AM05 run on tetragonal MgSc2Ru4Al in P4/mmm, #123 finished: density of states N(E) averaged over approximately EF ± 0.4 eV = 1.003 states/eV per atom